First-principles data

compound & symmetry & theory & single-crystal elastic constant C44 [GPa] & isotropic Poisson ratio (VRH) & empirically predicted hardness H$_V$ [GPa] & longitudinal sound speed in the polycrystalline material [km s⁻¹] & v$_t$ (polycrystal) [km s⁻¹] & Debye temperature Θ$_D$ from the average sound velocity [K] \\
\hline
ordered Ge$_{0.125}$Si$_{0.875}$ & P3m1, trigonal & PET-OMAD-S (machine-learned potential) & 40.12 & 0.256 & 7.307 & 7.320 & 4.194 & 508.4 \\